DFT results

orthorhombic La2RhIrGe4 (Amm2); r²SCAN; N(EF) 0.45 per eV per atom
tetragonal ScAgGa2 (P4/mmm); r²SCAN; N(EF) 0.46 per eV per atom
trigonal Sc9C2Bi3 (P-3m1); r²SCAN; N(EF) 0.72 per eV per atom
trigonal CaAu2ZnGa2 (P-3m1); r²SCAN; N(EF) 0.31 per eV per atom
tetragonal Nb2CoB2 (P4/mbm); r²SCAN; N(EF) 0.31 per eV per atom
Pt4BiP (C2/m); r²SCAN; N(EF) 0.36 per eV per atom
cubic MoAl (Fd-3m); r²SCAN; N(EF) 0.23 per eV per atom
YTe (P-6m2); r²SCAN+rVV10; N(EF) 0.28 per eV per atom
hexagonal TiCrSi (P-62m); r²SCAN; N(EF) 0.32 per eV per atom
L21 DyCu2In; r²SCAN; N(EF) 0.32 per eV per atom
Zr2NbGa2 (P4/mbm); r²SCAN; N(EF) 0.73 per eV per atom
hexagonal Zr3RhPt2Zn3 (P-62m); r²SCAN; N(EF) 0.62 per eV per atom
tetragonal VRh4Pt4 (I4/mmm); r²SCAN; N(EF) 0.76 per eV per atom
monoclinic Ag8TeSe2 (Cm); r²SCAN; N(EF) 0.080 per eV per atom
monoclinic PdPtZn (Cm); r²SCAN; N(EF) 0.47 per eV per atom
Sc5Bi3S (P63/mcm); r²SCAN; N(EF) 0.67 per eV per atom